{"compound": "NaRb₂Cs₃Br₆", "space_group": "C2/m, #12", "method": "r2SCAN+rVV10", "mean electron effective mass [m_e]": 0.39}
{"compound": "MgCuYSe₃", "space_group": "Cmcm, #63", "method": "r²SCAN", "mean electron effective mass [m_e]": 0.82}
{"compound": "MoMgCa₂O₆", "space_group": "C2/m, #12", "method": "r²SCAN", "mean electron effective mass [m_e]": 1.60}
{"compound": "C₁₂H₁₃NO₅", "space_group": "P1̄, #2", "method": "r2SCAN+rVV10", "mean electron effective mass [m_e]": 5.10}